crystal, space group, case, method, result
C15 NbCr2, Fd-3m, "Fe substituting for Cr, 1 in 16", r2SCAN meta-GGA, lattice constant a 6.900 Å; mean distance from the doped site to its 6 nearest neighbours 2.442 Å; change in volume per atom -0.604 %
ferroelectric LiNbO₃, -, "erbium-on-niobium substitution, 1 in 8", GGA-PBEsol, lattice constant a 5.156 Å; lattice constant c 13.94 Å; mean distance from the doped site to its 6 nearest neighbours 2.120 Å; change in volume per atom 1.631 %
Zr₂Pd₄ZnAl, P-3m1, -, r2SCAN meta-GGA, lattice constant a 4.282 Å; lattice constant c 8.570 Å
TaMoRuPt, Pmmm, -, r2SCAN meta-GGA, lattice constant a 3.983 Å; lattice constant b 3.939 Å; lattice constant c 3.908 Å; density 15.52 g/cm³; mean distance to the nearest neighbour 2.774 Å; mean distance from Ta to its 12 nearest neighbours 2.788 Å
Cu8Ge, I4/mmm, -, r2SCAN meta-GGA, lattice constant a 7.610 Å; lattice constant c 3.679 Å; density 9.056 g/cm³; mean distance to the nearest neighbour 2.520 Å; shortest distance between two atoms 2.505 Å
Ca3IrSn3, P-1, -, r2SCAN meta-GGA, lattice constant a 4.603 Å; lattice constant b 6.085 Å; lattice constant c 14.61 Å
VCl₂I, Amm2, -, r²SCAN+D3(BJ), lattice constant a 6.081 Å; lattice constant b 11.94 Å; lattice constant c 6.391 Å
HfSi₂, C2/c, "scandium-on-hafnium substitution, 1 in 10", r2SCAN meta-GGA, lattice constant a 3.664 Å; lattice constant b 14.64 Å; lattice constant c 3.634 Å; mean distance from the doped site to its 10 nearest neighbours 2.783 Å; change in volume per atom 0.322 %